Computed values

A 2D sheet of BiSbTe$_{3}$ (R3m, No. 160) (1L nanosheet) was studied in PBE+D3 (remark: doubtful), where its electron affinity (EA) equals 4.4 eV.